DFT results

crystal & space group & theory & mean atomic volume [Å³/atom] \\
\hline
CuPd3 & Pm-3m & GGA-PBEsol & 13.9 \\